Computed values

crystal  symmetry  case  method  remark  result
GeO8SiSnZr  No. 6  -  MACE-MPA-0 (machine-learned potential)  -  bulk modulus B_0 206 GPa
In2Ga3P4As  Cm  (010) surface, 8.0 Å film  DFT-HSE06  -  theoretical minimum direct band gap 2.088 eV
Al4CoNiRu2  No. 123  neutral point defect V_Ru (site 2 of 2), 32-atom simulation cell  DFT-PBEsol  doubtful: the average over energy may be far from the value at the Fermi level itself, and can even change the other way  N(E) within ~0.4 eV of E_F 0.339 states/eV per atom
AlTe2Y6  No. 189  -  PET-OMat-S (machine-learned potential)  without LO-TO splitting  highest Γ-point phonon frequency 297 cm⁻¹
BaIrO6Pd(11-20) surface  No. 149  film thickness 10.5 Å  HSE12s  -  net spin moment 0.00 μB per atom
Ga2GeO5  No. 58  point defect Re_Ga (6-fold site), 1 in every 8 substituted  HISS  doubtful: the cell isn't fully relaxed  theoretical maximum gap around the Fermi energy 2.424 eV; theoretical energy gap between occupied and unoccupied states 1.728 eV; total spin magnetic moment of the cell 2 Bohr magnetons; largest atomic spin magnetic moment 1.254 Bohr magnetons
GaLa2Rh(010) surface  No. 11  film thickness 7.8 Å  SG4  -  WF 2.78 eV
CGe4Si5  No. 1  -  rMS-RPBEl  -  N(E) within ~0.4 eV of E_F 0.045 states/eV per atom
Mn3Ga4  R-3m  (10-11) surface, 10.6 Å film  DFT-HSE06  -  WF 4.17 eV
Heusler GeLiNi2  No. 225  point defect Co_Ni, 1 in every 16 substituted  DFT-HSE06  -  substitutional energy 0.92 eV
F4LiV(010) surface  No. 65  film thickness 10.0 Å  rMS-RPBEl  -  net spin moment 0.33 μB per atom
TiMo8  I4/mmm  (110) surface, 13.3 Å film  r²SCAN+SOC  -  WF 4.56 eV
CuPt2Ti(110) surface  No. 123  film thickness 6.8 Å  MACE-MPA-0 (machine-learned potential)  -  surface energy σ 1.42 J/m²
Ag2Ca5Cd  No. 69  point defect Mg_Ag, 1 in every 8 substituted  DFT-r2SCAN  -  substitutional energy 0.86 eV
AgAl3Cu(11-20) surface  No. 164  film thickness 8.4 Å  DFT-r2SCAN  -  N(E) within ~0.2 eV of E_F 0.317 states/eV per atom
NbRh  P21/m  (010) surface, 13.6 Å film  DFT-r2SCAN  -  mean distance to the closest neighbouring atom 2.612 Å; film thickness (nucleus to nucleus) 11.41 Å; shortest interatomic distance 2.610 Å